First-principles data

| Compound | Space group | System | Functional | Remark | Result |
|---|---|---|---|---|---|
| Cu₂ZnSnTe₃Se | P1 | (20-1)-oriented surface | r2SCAN+rVV10 | - | surface energy per unit area 0.53 J m-2 |
| Ti16CoSi31 | C2 | - | r2SCAN | - | crystallographic density Dx 4.20 g/cm3; energy relative to the most stable decomposition products 77 meV atom⁻¹; atomization energy per atom 5.17 eV/atom; Fermi-level density of states 0.39 per eV per atom |
| Mg2Ga2O5 | Pbcm | - | r2SCAN | - | formation enthalpy -2.36 eV/atom |
| ordered Mg₀.₅Cd₀.₅GeP₂ | I-4 | - | r2SCAN | - | net magnetic moment μ 0.00 μ_B/atom |
| ordered Ta₀.₅Nb₀.₅S₂ | Pm | - | r2SCAN+D4 | - | shear elastic modulus 30 GPa; elastic modulus (E) 74 GPa |
| Mg₂ZnAs₂ | P3m1 | - | r2SCAN | - | compression modulus 63 GPa |
| La₂Ni₄GaSi₃ | P-4m2 | H at an interstitial site | r2SCAN | in a cell of 20 atoms | single-atom hydrogen binding energy in the host 0.09 eV; relaxation volume of one H interstitial 3.4 Å³ |
| (HNO₃)(XeF₂) | Pnma | - | HSE06 | - | computed Eg^dir 4.77 eV; computed SOC-corrected band gap 4.66 eV |
| tetragonal BaTiO3 | P4mm | - | r2SCAN+rVV10 | - | net magnetic moment μ 0.00 μ_B/atom |
| V₃W₃B₈ | Pmm2 | - | r2SCAN | - | compression modulus 320 GPa |
| ordered HgSe₀.₅S₀.₅ | P-4m2 | (110)-oriented surface | r2SCAN | on (110), next to Hg and S | Ea(H₂(g) dissociative adsorption, r2SCAN) 1.239 eV; r2SCAN energy of H₂ fragments coadsorbed on neighboring sites 0.46 eV; TS energy for H₂ bond scission calculated with the r2SCAN meta-GGA 1.24 eV |
| YZr₂₆O₅₄ | Fm-3m | - | r2SCAN | - | computed energy gap 0.00 eV |